[r²SCAN] NiRh2S4 (Fd-3m): net magnetic moment = 0.00 μB/atom